Calculated properties

tetragonal NaAgGa₂S₄ [I4̄], neutral S-on-Ag antisite defect, 32-atom supercell
functional: HSE06
theoretical energy separation between the highest filled and lowest empty states: 1.566 eV
total spin magnetic moment of the cell: 1 Bohr magnetons
maximum atom-resolved spin moment: 0.416 Bohr magnetons

orthorhombic Y₃ScO₆ [Cmc2₁], neutral Sc-on-Y antisite defect (6-fold site), 40-atom supercell, referenced to the pure elements
functional: SevenNet-l3i5 (machine-learned potential)
E_f: 0.27 eV

trigonal ordered HfSnS₂.₅Se₁.₅ [P3m1]
functional: r²SCAN
theoretical largest Eg near the Fermi energy: 0.867 eV
theoretical energy separation between the highest filled and lowest empty states: 0.867 eV

tetragonal Fr₂HgF₂Cl₂ (100) surface [I4/mmm], 9.9 Å thick layer
functional: PBEsol
VBM depth below vacuum: 5.49 eV

tetragonal Ag₃Cu (110) surface [P4/mmm], 8.0 Å thick layer
functional: HSE03
theoretical energy gap: 0.00 eV

monoclinic HfVSe₃Te [Cm], 2D sheet, 2 ML
functional: HISS
maximum atom-resolved spin moment: 1.916 Bohr magnetons

orthorhombic Cs₂KMoBr₃Cl₃ [Fmm2]
functional: r²SCAN
remark: doubtful
hole effective mass (harmonic mean over directions): 3.259 m_0

trigonal SbTeCl [P3m1], 2D sheet, 1 monolayer
functional: PBEsol+D3(BJ)
remark: doubtful
VBM depth below vacuum: 6.51 eV